Simulation summary

When cotunnite TiO₂ is calculated with HSE06, the calculated electronic band gap is 3.33 eV. As measured, TiO2 (anatase, I41/amd) has a band gap of 3.2 eV (bulk).